Simulation summary

Calculations on Co3 Ti2 Zn1 [P-3m1] (lattice fixed to that of Mn2Co3Zn) with r²SCAN yield a D(E) averaged from about 0.4 eV below to about 0.4 eV above E_F of 0.742 states/eV per atom.